Relaxed structures from a DFT study of interstitial Be at the B core of the 90° Shockley partial in BAs (F-43m)

They can include metastable forms and reference structures, such as a clean host or a free molecule. Learned potentials proposed many of the starting structures, and made any amorphous part.

The defect in the dipole's cell (As288B288Be, charge +1, net moment 1 μB), relaxed in r2SCAN:
577
Lattice="16.5858 -16.6472 0.0114 18.557 16.6472 -0.0169 0 0 13.5337" pbc="T T T"
As 17.324 -14.204 0.026
B 19.236 -13.494 0.027
As 13.285 -11.445 0.021
As 19.15 -11.424 0.018
B 15.236 -10.739 0.021
B 21.069 -10.711 0.01
As 9.283 -8.69 0.022
As 15.203 -8.657 0.017
As 21.04 -8.656 0.007
B 11.255 -7.97 0.005
B 17.161 -7.966 0.015
As 17.181 -5.89 0.015
As 22.982 -5.924 0.003
B 24.922 -5.275 0.019
B 7.253 -5.186 0.018
B 13.267 -5.177 0.012
B 19.144 -5.203 0.01
As 24.953 -3.233 0.022
As 30.629 -3.208 0.007
As 7.185 -3.098 0.019
As 13.351 -3.091 0.016
As 19.227 -3.129 0.012
B 3.201 -2.427 0.034
B 15.364 -2.414 0.012
B 21.195 -2.447 0.003
As 32.33 -0.373 -0.001
As 15.584 -0.339 0.027
B 0.979 0.357 0.037
B 17.565 0.352 0.008
As 17.799 2.424 0.011
As 29.991 2.367 0.022
As 6.489 2.498 0.014
As 12.078 2.559 0.03
B 25.82 3.003 0.026
B 19.787 3.117 0.008
B 31.931 3.125 0.015
B 14.013 3.183 0.011
As 25.846 5.122 0.014
As 14.082 5.233 0.01
As 19.891 5.192 0.008
B 27.839 5.834 0.008
B 16.025 5.907 0.007
B 21.874 5.872 0.01
As 10.253 7.984 -0.007
As 16.053 7.967 0.007
As 21.904 7.957 0.009
B 12.192 8.643 0.012
B 23.874 8.647 0.012
B 17.994 8.661 0.004
As 12.18 10.682 0.026
As 17.971 10.732 0.004
As 23.853 10.742 0.009
B 14.1 11.386 -0.001
B 19.909 11.432 0.005
As 19.826 13.507 0.005
B 15.932 14.185 -0.001
B 26.88 -2.597 0.083
As 2.975 -0.338 0.074
B 6.734 0.408 0.085
As 27.077 -0.597 0.293
B 11.619 0.575 0.297
B 9.979 0.581 1.007
As 9.336 2.549 1.532
As 10.313 -3.015 1.606
As 29.445 -0.518 1.626
B 7.362 5.97 1.645
As 14.407 -14.214 1.715
B 16.332 -13.499 1.717
As 16.236 -11.428 1.711
As 22.04 -11.394 1.695
B 12.256 -10.786 1.712
B 18.172 -10.73 1.709
As 12.237 -8.675 1.704
As 18.137 -8.659 1.705
As 23.932 -8.646 1.679
B 8.29 -7.972 1.713
B 14.212 -7.97 1.71
B 20.079 -7.965 1.701
B 25.875 -8.002 1.696
As 25.873 -5.974 1.703
As 14.232 -5.876 1.711
As 20.096 -5.9 1.701
As 8.291 -5.847 1.705
B 27.801 -5.311 1.745
B 16.214 -5.195 1.708
B 22.044 -5.221 1.696
B 10.28 -5.132 1.655
As 22.112 -3.154 1.698
As 4.236 -3.107 1.722
As 16.299 -3.115 1.712
B 24.062 -2.495 1.707
B 29.694 -2.549 1.705
B 6.191 -2.366 1.736
B 12.394 -2.351 1.686
B 18.287 -2.427 1.704
As 18.478 -0.353 1.7
As 24.216 -0.409 1.68
B 20.471 0.34 1.678
B 33.233 0.347 1.693
B 14.703 0.369 1.728
As 14.908 2.444 1.705
As 20.743 2.409 1.695
As 3.637 2.458 1.711
B 28.873 2.969 1.709
B 16.869 3.128 1.703
B 22.779 3.073 1.695
B 5.513 3.198 1.695
B 11.187 3.314 1.686
As 28.829 5.108 1.7
As 16.968 5.2 1.699
As 22.858 5.163 1.699
As 11.209 5.317 1.694
B 24.86 5.826 1.715
B 13.147 5.941 1.698
B 18.93 5.892 1.699
As 24.877 7.947 1.704
As 13.161 7.977 1.703
As 18.965 7.967 1.697
B 15.091 8.662 1.697
B 20.924 8.661 1.698
As 15.07 10.717 1.697
As 20.905 10.744 1.698
B 16.991 11.422 1.695
B 22.86 11.453 1.699
As 16.913 13.49 1.691
B 18.824 14.202 1.695
As 18.613 16.293 1.702
As 27.797 -3.282 1.775
As 12.74 -0.282 1.771
B 3.96 0.381 1.77
As 26.739 2.299 1.759
As 6.028 -0.267 1.877
B 26.175 0.275 1.88
As 9.852 -0.24 3.038
B 9.4 -2.298 3.297
B 30.316 0.305 3.336
B 8.349 3.283 3.251
As 8.334 5.305 3.313
As 17.331 -14.202 3.408
B 19.24 -13.488 3.41
As 13.285 -11.448 3.402
As 19.151 -11.423 3.4
B 15.238 -10.741 3.401
B 21.07 -10.719 3.393
As 9.28 -8.689 3.402
As 15.205 -8.66 3.399
As 21.039 -8.663 3.391
B 11.249 -7.956 3.391
B 17.162 -7.969 3.397
B 22.97 -7.979 3.377
As 17.183 -5.893 3.397
As 22.974 -5.939 3.386
As 11.259 -5.837 3.376
B 24.915 -5.312 3.388
B 13.253 -5.16 3.402
B 19.144 -5.205 3.394
B 7.305 -5.115 3.402
As 24.932 -3.292 3.391
As 30.638 -3.201 3.402
As 13.314 -3.065 3.412
As 19.226 -3.132 3.392
As 7.295 -2.978 3.396
B 3.191 -2.432 3.403
B 15.344 -2.406 3.408
B 21.188 -2.447 3.387
As 21.352 -0.371 3.376
As 32.311 -0.374 3.372
As 2.969 -0.34 3.418
As 15.559 -0.333 3.443
B 23.302 0.296 3.353
B 0.995 0.359 3.396
B 11.797 0.403 3.44
B 17.564 0.353 3.414
As 17.802 2.426 3.395
As 23.716 2.356 3.412
As 29.982 2.374 3.382
As 12.035 2.488 3.373
As 6.47 2.561 3.396
B 13.983 3.147 3.392
B 19.793 3.116 3.389
B 31.931 3.121 3.384
As 25.845 5.118 3.43
As 14.068 5.213 3.389
As 19.896 5.194 3.388
B 27.84 5.832 3.397
B 16.016 5.894 3.389
B 21.88 5.877 3.388
B 10.253 5.974 3.376
As 10.254 7.998 3.387
As 16.048 7.958 3.387
As 21.913 7.968 3.387
B 12.196 8.644 3.398
B 17.99 8.656 3.388
B 23.889 8.669 3.391
As 12.188 10.677 3.412
As 17.969 10.727 3.386
As 23.883 10.78 3.386
B 14.103 11.391 3.395
B 19.905 11.428 3.386
As 19.823 13.502 3.383
B 15.939 14.187 3.382
B 26.834 -2.597 3.483
B 25.817 2.996 3.464
As 26.565 -0.592 3.744
B 6.925 0.567 3.697
B 8.569 0.566 4.396
As 24.249 -0.556 4.932
As 9.194 2.528 4.924
As 10.294 -3.006 5.045
B 7.371 5.959 5.028
As 14.4 -14.218 5.096
B 16.329 -13.504 5.099
As 16.234 -11.431 5.095
As 22.039 -11.386 5.092
B 12.281 -10.749 5.093
B 18.17 -10.733 5.093
As 12.252 -8.653 5.084
As 18.134 -8.663 5.09
As 23.938 -8.648 5.064
B 8.288 -7.973 5.093
B 14.221 -7.959 5.089
B 20.075 -7.973 5.085
B 25.875 -7.982 5.086
As 25.875 -5.951 5.093
As 14.24 -5.873 5.088
As 20.09 -5.911 5.085
As 8.29 -5.85 5.088
B 27.811 -5.302 5.115
B 16.22 -5.193 5.088
B 22.033 -5.239 5.077
B 10.272 -5.126 5.071
As 27.802 -3.271 5.143
As 22.089 -3.188 5.078
As 4.216 -3.125 5.084
As 16.309 -3.117 5.089
B 24.029 -2.569 5.07
B 29.668 -2.504 5.084
B 6.149 -2.369 5.08
B 18.296 -2.426 5.085
B 12.341 -2.344 5.124
As 18.498 -0.352 5.094
As 29.511 -0.408 5.051
B 20.475 0.345 5.076
B 33.25 0.347 5.064
B 3.843 0.375 5.123
B 14.587 0.376 5.145
As 26.993 2.338 5.148
As 14.894 2.444 5.091
As 20.735 2.415 5.084
As 3.635 2.463 5.09
B 16.866 3.124 5.084
B 22.753 3.093 5.083
B 28.961 3.081 5.093
B 5.519 3.217 5.09
B 11.133 3.184 5.058
As 11.18 5.243 5.062
As 16.967 5.199 5.082
As 22.849 5.176 5.084
As 28.881 5.169 5.084
B 13.125 5.905 5.079
B 18.93 5.888 5.081
B 24.848 5.851 5.097
As 13.149 7.955 5.084
As 18.964 7.963 5.079
As 24.872 7.958 5.085
B 15.087 8.642 5.079
B 20.922 8.654 5.08
As 15.073 10.696 5.077
As 20.901 10.736 5.076
B 16.992 11.418 5.077
B 22.852 11.441 5.075
As 16.92 13.49 5.072
B 18.833 14.201 5.075
As 18.643 16.295 5.074
As 5.793 -0.287 5.171
As 12.509 -0.257 5.237
B 27.555 0.298 5.277
As 8.673 -0.264 6.394
B 9.125 -2.32 6.664
As 21.432 -0.378 6.734
B 23.475 0.299 6.703
B 30.419 0.301 6.725
As 23.755 2.366 6.745
B 8.346 3.266 6.652
As 8.325 5.292 6.713
B 10.253 5.952 6.75
As 17.329 -14.203 6.795
B 19.24 -13.492 6.791
As 13.287 -11.443 6.787
As 19.153 -11.422 6.785
B 15.239 -10.737 6.788
B 21.071 -10.707 6.78
As 9.283 -8.684 6.785
As 15.205 -8.655 6.783
As 21.044 -8.651 6.778
B 11.254 -7.961 6.775
B 17.162 -7.965 6.782
B 22.979 -7.962 6.759
As 17.182 -5.889 6.782
As 22.99 -5.914 6.77
As 11.271 -5.85 6.757
B 24.935 -5.258 6.784
B 7.251 -5.176 6.778
B 13.265 -5.173 6.78
B 19.146 -5.203 6.778
As 24.968 -3.206 6.791
As 30.642 -3.222 6.761
As 7.183 -3.086 6.76
As 13.347 -3.087 6.777
As 19.23 -3.129 6.778
B 3.199 -2.43 6.784
B 15.362 -2.412 6.78
B 21.201 -2.448 6.768
As 32.362 -0.375 6.756
As 2.983 -0.339 6.831
As 15.586 -0.338 6.789
B 0.991 0.357 6.809
B 6.747 0.402 6.838
B 17.569 0.353 6.774
As 17.8 2.425 6.777
As 30 2.372 6.785
As 6.494 2.492 6.768
As 12.079 2.565 6.785
B 25.829 3.007 6.79
B 19.789 3.117 6.775
B 31.94 3.127 6.78
B 14.013 3.185 6.774
As 25.85 5.126 6.777
As 14.083 5.234 6.774
As 19.892 5.192 6.774
B 27.841 5.84 6.772
B 16.025 5.907 6.773
B 21.875 5.871 6.776
As 10.253 7.983 6.758
As 16.054 7.967 6.773
As 21.904 7.957 6.774
B 12.194 8.64 6.777
B 23.874 8.648 6.777
B 17.995 8.661 6.771
As 12.184 10.678 6.791
As 17.973 10.731 6.77
As 23.854 10.744 6.769
B 14.106 11.376 6.762
B 19.91 11.431 6.769
As 19.826 13.506 6.768
B 15.942 14.18 6.762
B 26.912 -2.583 6.857
B 11.626 0.58 7.048
As 27.219 -0.586 7.128
B 9.97 0.593 7.703
As 10.305 -2.99 8.348
As 29.484 -0.554 8.316
As 9.342 2.563 8.279
As 23.933 -8.645 8.445
B 10.278 -5.119 8.43
B 20.492 0.338 8.442
B 11.194 3.316 8.446
B 7.363 5.97 8.406
As 14.407 -14.215 8.482
B 16.332 -13.5 8.484
As 16.236 -11.428 8.478
As 22.044 -11.401 8.464
B 12.256 -10.784 8.477
B 18.172 -10.73 8.475
As 12.238 -8.672 8.47
As 18.138 -8.659 8.472
B 8.291 -7.975 8.479
B 14.212 -7.969 8.476
B 20.08 -7.963 8.469
B 25.876 -8.001 8.461
As 25.874 -5.971 8.47
As 14.233 -5.875 8.476
As 20.098 -5.898 8.469
As 8.293 -5.848 8.46
B 27.806 -5.322 8.511
B 16.216 -5.194 8.475
B 22.047 -5.218 8.463
As 27.802 -3.296 8.549
As 22.117 -3.15 8.465
As 4.208 -3.115 8.477
As 16.301 -3.114 8.477
B 29.702 -2.58 8.461
B 24.069 -2.49 8.477
B 6.155 -2.376 8.465
B 18.291 -2.427 8.47
B 12.401 -2.343 8.455
As 18.49 -0.353 8.463
As 24.242 -0.407 8.45
As 12.757 -0.274 8.521
B 33.229 0.346 8.461
B 3.938 0.382 8.539
B 14.716 0.374 8.492
As 26.742 2.309 8.529
As 14.912 2.448 8.468
As 20.749 2.408 8.46
As 3.635 2.457 8.476
B 28.873 2.977 8.471
B 16.873 3.13 8.469
B 22.786 3.07 8.461
B 5.52 3.181 8.452
As 28.83 5.115 8.463
As 16.969 5.201 8.465
As 22.86 5.161 8.464
As 11.212 5.32 8.457
B 24.862 5.826 8.48
B 13.149 5.942 8.464
B 18.931 5.891 8.465
As 24.877 7.946 8.468
As 13.162 7.977 8.469
As 18.964 7.966 8.464
B 15.092 8.66 8.465
B 20.923 8.658 8.464
As 15.071 10.715 8.465
As 20.901 10.74 8.463
B 16.992 11.42 8.462
B 22.855 11.447 8.46
As 16.913 13.487 8.458
B 18.824 14.201 8.46
As 18.612 16.291 8.469
As 5.997 -0.279 8.603
B 26.21 0.279 8.655
As 9.94 -0.153 9.736
B 8.358 3.284 10.004
B 22.97 -7.98 10.143
As 11.262 -5.837 10.14
As 7.179 -3.046 10.137
B 9.448 -2.285 10.07
As 21.367 -0.371 10.147
As 32.273 -0.382 10.12
B 23.326 0.293 10.135
B 30.235 0.304 10.099
As 29.964 2.378 10.147
As 12.048 2.506 10.138
B 31.923 3.115 10.149
As 8.333 5.311 10.076
B 10.255 5.972 10.141
B 15.933 14.182 10.148
As 17.327 -14.203 10.176
B 19.237 -13.489 10.175
As 13.281 -11.451 10.167
As 19.15 -11.423 10.167
B 15.235 -10.744 10.168
B 21.071 -10.723 10.159
As 9.281 -8.69 10.168
As 15.204 -8.662 10.165
As 21.039 -8.665 10.158
B 11.25 -7.958 10.157
B 17.162 -7.969 10.163
As 17.183 -5.893 10.163
As 22.974 -5.939 10.154
B 24.914 -5.311 10.156
B 7.307 -5.178 10.176
B 13.256 -5.16 10.168
B 19.144 -5.203 10.16
As 24.931 -3.29 10.163
As 30.633 -3.204 10.178
As 13.319 -3.064 10.177
As 19.229 -3.131 10.159
B 26.833 -2.595 10.247
B 3.183 -2.433 10.168
B 15.349 -2.405 10.173
B 21.192 -2.445 10.155
As 2.952 -0.343 10.184
As 15.565 -0.332 10.208
B 0.981 0.358 10.166
B 11.867 0.424 10.218
B 17.571 0.354 10.177
As 17.805 2.426 10.161
As 23.72 2.355 10.183
As 6.487 2.552 10.159
B 25.816 3.001 10.234
B 19.796 3.115 10.154
B 13.996 3.154 10.16
As 25.844 5.12 10.196
As 14.072 5.218 10.155
As 19.896 5.193 10.154
B 27.84 5.831 10.164
B 16.02 5.896 10.157
B 21.881 5.873 10.155
As 10.253 7.998 10.153
As 16.048 7.96 10.156
As 21.91 7.965 10.154
B 12.196 8.64 10.165
B 17.99 8.656 10.156
B 23.889 8.658 10.158
As 12.187 10.672 10.183
As 17.967 10.727 10.154
As 23.867 10.769 10.153
B 14.1 11.387 10.163
B 19.904 11.426 10.154
As 19.815 13.5 10.152
As 26.54 -0.588 10.497
B 6.89 0.531 10.451
Be 8.102 -1.01 10.779
B 8.648 0.664 11.191
As 24.252 -0.555 11.746
As 9.199 2.582 11.705
As 12.253 -8.658 11.85
As 23.936 -8.65 11.831
B 22.03 -5.24 11.846
B 10.277 -5.14 11.838
As 22.087 -3.188 11.847
As 10.31 -3.019 11.833
B 24.026 -2.571 11.844
As 29.464 -0.409 11.842
B 20.473 0.344 11.841
B 33.207 0.344 11.83
B 11.152 3.185 11.831
As 11.181 5.248 11.831
As 16.968 5.199 11.849
B 13.128 5.905 11.848
B 18.931 5.887 11.847
B 7.371 5.955 11.796
As 18.964 7.963 11.847
B 15.086 8.643 11.847
B 20.923 8.653 11.847
As 15.068 10.7 11.848
As 20.897 10.735 11.845
B 16.988 11.419 11.845
B 22.851 11.437 11.848
As 16.913 13.492 11.844
B 18.827 14.201 11.845
As 18.617 16.292 11.837
As 14.388 -14.22 11.863
B 16.321 -13.507 11.866
As 16.23 -11.433 11.862
As 22.04 -11.394 11.854
B 12.279 -10.753 11.859
B 18.167 -10.736 11.86
As 18.132 -8.665 11.856
B 8.289 -7.984 11.862
B 14.221 -7.962 11.855
B 20.073 -7.974 11.85
B 25.873 -7.987 11.852
As 25.87 -5.956 11.861
As 8.294 -5.863 11.869
As 14.241 -5.875 11.854
As 20.088 -5.912 11.851
B 27.805 -5.304 11.883
B 16.221 -5.194 11.854
As 27.79 -3.273 11.911
As 4.193 -3.128 11.859
As 16.311 -3.118 11.856
B 29.652 -2.501 11.859
B 6.129 -2.373 11.884
B 18.297 -2.426 11.851
B 12.357 -2.344 11.891
As 18.497 -0.352 11.859
B 3.811 0.38 11.889
B 14.597 0.377 11.915
As 26.98 2.34 11.918
As 14.897 2.445 11.861
As 20.733 2.415 11.851
As 3.629 2.465 11.857
B 16.868 3.124 11.851
B 22.751 3.092 11.851
B 28.95 3.079 11.865
B 5.523 3.199 11.857
As 22.848 5.175 11.852
As 28.877 5.166 11.852
B 24.847 5.848 11.865
As 13.148 7.956 11.854
As 24.871 7.954 11.855
As 5.757 -0.278 11.971
As 12.522 -0.257 12.021
B 27.505 0.299 12.041
As 8.666 -0.278 13.234
B 8.343 3.266 13.443
B 22.973 -7.97 13.527
As 11.276 -5.862 13.526
B 9.138 -2.355 13.451
As 21.41 -0.374 13.509
B 23.432 0.3 13.48
B 30.38 0.295 13.526
As 23.741 2.363 13.516
As 8.324 5.295 13.486
B 10.253 5.952 13.521
